Hf<sub>17</sub>Te<sub>18</sub> (P4mm)
functional: r²SCAN+D3
V/N: 25.5 Å^3/atom

IrFeSc<sub>4</sub>CsTe<sub>2</sub> (P4/mmm), no spin
functional: r2SCAN meta-GGA
formation energy: -0.93 eV per atom

Hf<sub>3</sub>ScP<sub>4</sub> (Pm-3m), compare: mixture
functional: DFT-LDA
LDA-calculated energy gap: 0.00 eV

MgBe2P2 (P-3m1)
functional: r2SCAN meta-GGA
net magnetization: 0.00 μB/atom

Ag8InAl6MoF32 (P-1), (22-1) surface
functional: r2SCAN meta-GGA
surface energy σ: 0.53 J m⁻²

V<sub>2</sub>SnBr<sub>6</sub> (P312)
functional: r²SCAN+rVV10
area-weighted mean surface energy from the Wulff construction: 0.29 J m⁻²
dominant facet family's share of the equilibrium crystal shape (ECS) area: 58 %
flatness of the equilibrium crystal habit: 1
elongation of the Wulff shape: 1.91
sphericity Ψ of the equilibrium particle shape: 0.88
formation energy of a 5 nm nanoparticle: -1.004 eV per atom

V<sub>6</sub>Sn<sub>5</sub>O<sub>24</sub> (P1)
functional: r2SCAN meta-GGA
E<sub>ST</sub> (electron): 0.88 eV
depth of the electron polaron state below the conduction band minimum: 1.96 eV
V-centered electron polaron level depth: 1.96 eV

Sc2Ge2Te5 (P-3m1)
functional: r2SCAN meta-GGA
V/N: 29.3 Å^3/atom

Pt<sub>9</sub>Co<sub>4</sub>Fe<sub>2</sub>Cr (P4/mmm), (113)-oriented surface
functional: r2SCAN meta-GGA
surface energy σ: 1.95 J m⁻²

Al<sub>3</sub>Ir<sub>2</sub>Er (P6/mmm)
functional: r2SCAN meta-GGA
V/N: 16.9 Å^3/atom

Hf<sub>2</sub>GeTe<sub>2</sub> (P-3c1)
functional: r²SCAN+rVV10
V/N: 26.6 Å^3/atom

Mn4RuSiB2 (I4/mcm)
functional: r2SCAN meta-GGA
calculated bandgap energy: 0.00 eV

GaAg<sub>2</sub>Y (Pmma), (112)-oriented surface
functional: r2SCAN meta-GGA
surface energy σ: 0.68 J m⁻²

Pt2RhSi (Cmcm), (001) surface
functional: r2SCAN meta-GGA
surface energy σ: 1.87 J m⁻²

FeTaSi<sub>2</sub> (Pbam)
functional: r2SCAN meta-GGA
net magnetization: 0.00 μB/atom

Hf<sub>31</sub>NiO<sub>64</sub> (Cm)
functional: r2SCAN meta-GGA
net magnetization: 0.00 μB/atom

NbAlCa<sub>2</sub>O<sub>6</sub> (R-3), (01-15)-oriented surface
functional: r2SCAN meta-GGA
surface energy σ: 1.41 J m⁻²

SnAl<sub>2</sub>BeN<sub>4</sub> (Pmn2<sub>1</sub>)
functional: HSEsol
V/N: 10.5 Å^3/atom

Ni9SiTe2 (P4mm), (001) surface, slab: large
functional: BEEF-vdW, on RPBE's structures
ΔE<sub>ads</sub> of H* (DFT, BEEF-vdW): 0.09 eV
ΔE_CO* (BEEF-vdW): -0.06 eV
difference in adsorption energies (H minus CO) at the BEEF-vdW level: 0.15 eV

GdIn7Se19S (#4)
functional: r²SCAN+rVV10
calculated bandgap energy: 1.48 eV

Zn<sub>2</sub>GeTe<sub>4</sub> (I-42m), (101)-oriented surface
functional: r²SCAN+rVV10
surface energy σ: 0.40 J m⁻²

niobium pentoxide (P4<sub>2</sub>/m)
functional: BEEF-vdW
formation energy: -2.58 eV per atom
experimental value: Nb2O5 (phase not stated): formation enthalpy = -2.869 eV/atom (298 K)

BiGeTe<sub>3</sub> (C2/m)
functional: an optimally tuned hybrid (PBE-based)
short-range HFX fraction α<sub>SR</sub> (tuned): 23.3 %
spread Ω of the Wannier function used in the optimal tuning: 4.69 Å²

Ba<sub>2</sub>TeCl<sub>2</sub> (I4/mmm)
functional: r²SCAN+rVV10
net magnetization: 0.00 μB/atom